Simulation summary

a-GaZnO (Ga:Zn = 1:2), Zn atom (neighbours O at 1.90, 1.95 and 2.06 Å; H at 1.66 Å; nearest metal Zn at 2.92 Å; 1.66 Å from the defect) at interstitial H (charge -1; as H on metal; nearest metals Zn at 1.7 Å, Ga at 1.7 Å, Zn at 2.7 Å, Zn at 3.0 Å and Zn at 3.1 Å) | LAK ΔSCF on r2SCAN geometries (remark: not checked against measurements; a learned potential made the glass; usually not the lowest form at this charge; without the cell's charged background, about 0.2 eV higher per unit of positive charge) | ΔBE(Zn 2p) relative to the Zn mean in the defect-free film -0.05 eV
a-InZnO (In:Zn = 1:2), Zn atom (neighbours O at 1.94, 2.04 and 2.05 Å; H at 1.61 Å; nearest metal Zn at 3.05 Å; 1.61 Å from the defect) at two interstitial H from a split H2 (charge 0; as one H on metal and a hydroxyl; the metals nearest to either H are Zn at 1.6 Å, Zn at 2.4 Å, Zn at 2.4 Å, Zn at 2.5 Å and In at 2.6 Å) | r2SCAN ΔSCF (remark: not checked against measurements; a learned potential made the glass) | ΔBE(Zn 2p) relative to the Zn mean in the defect-free film -0.18 eV